Computed values

YCo2AlC (Cmcm), (100) surface, 7.6 Å film by r²SCAN => DOS within ~0.2 eV of E_F 0.729 states/eV per atom